DFT results

formula, system, functional, remark, ⁶⁷Zn quadrupolar coupling constant C_Q [MHz], EFG asymmetry parameter η
a-InGaZnO4 model prepared by cooling at 270 K/ps, "Zn atom (bonded to 4 O at 1.91 to 2.05 Å), defect-free, quenched sample 3", DFT-r2SCAN, "such values missed their lab check; a learned potential made the glass; the sign means little, as η is near 1", 10.1, 0.90